Computed values

Ba3Sc2O6 (barium scandium oxide) (space group I4/mmm, #139), (101) face, slab thickness = 12.1 Å | DFT-HSE06 | conduction band minimum below the vacuum level 1.08 eV
In2SbI (space group P6_3mc, #186), nanosheet, layer count 2 | DFT-r2SCAN (remark: doubtful) | conduction band minimum below the vacuum level 3.76 eV
pyrite-type CdSe2 (space group Pa-3), (001) surface, 10.1 Å film | DFT-PBE | conduction band minimum below the vacuum level 4.33 eV
La2N2IBr, nanosheet | DFT-PBEsol (remark: doubtful) | conduction band minimum below the vacuum level 4.57 eV